Simulation summary

At the LDA level, LiSbSe2 in R-3m (remark: without LO-TO splitting) shows a highest-frequency Γ mode without LO–TO splitting of 269 cm^-1.